Mg on Si's site next to interstitial K in α-quartz SiO2 (P3221) (in its lowest form at each charge) was studied in DD-r2SCAN (remark: the supercell may bias an open shell's anisotropy; depends on the cell's size; not checked against measurements), where its dE_f/dε for biaxial strain in the (001) plane, tension positive, q = 0 equals -248 meV/%, its strain sensitivity of the defect formation energy under [100] uniaxial tensile stress, signed minimum over orientations (q = 0) equals -157 meV/% and its highest slope of formation energy vs. tensile strain among defect orientations, uniaxial stress along [100], charge 0 equals -41 meV/%.
Within DD-r2SCAN, calcium-site lanthanum paired with calcium-site sodium in calcium difluoride (CaF<sub>2</sub>) (Fm-3m) (minimum-energy configuration at every charge state) (remark: the supercell may bias an open shell's anisotropy; not checked against measurements) is found to have a lower bound over defect orientations of the formation energy change per unit tensile biaxial strain in the (001) plane, charge -1, Fermi level at VBM of -162 meV/%, a largest (most positive) strain derivative of the formation energy among defect orientations, (001) biaxial tension, charge state -1, Fermi level at the valence band maximum of -115 meV/%, a strain derivative of the defect formation energy for uniaxial stress along [110] (tensile strain positive), charge state -1, E<sub>F</sub> at the VBM, minimum over defect orientations of -53 meV/% and a strain coefficient of the formation energy (tension positive) for uniaxial loading along [110] with free lateral relaxation, most positive over orientations, charge -1, Fermi level at E<sub>V</sub> of -28 meV/%.